formula, space group, method, result
SnHgCl3, "C2/m, No. 12", r2SCAN+rVV10, highest Γ-point phonon frequency without LO–TO splitting 280 cm^-1
AgBrCl, "I4/mmm, No. 139", r2SCAN+rVV10, highest Γ-point phonon frequency without LO–TO splitting 283 cm^-1; Raman shift of the strongest line from 150 to 450 cm⁻¹ 283 cm^-1; Raman scattering efficiency of the strongest peak in the 150–450 cm⁻¹ range 7122.9 10⁻⁹ per cm and steradian; combined scattering efficiency of all Raman peaks from 150 to 450 cm⁻¹ (longitudinal optical phonons omitted) 9740.7 10⁻⁹ per cm and steradian; area fraction of the most intense Raman band in the 150–450 cm⁻¹ range among all bands above 50 cm⁻¹ (excluding longitudinal modes) 71 %